Simulation summary

* titanium-containing Σ = 5 (001) twist boundary in face-centred cubic Rh, 1.38 at/nm² of solute: RPBE (remark: the same calculation in r2SCAN missed its lab check) solute segregation energy from its most stable site in bulk Rh to the most favourable segregation site (negative for exothermic segregation) -0.14 eV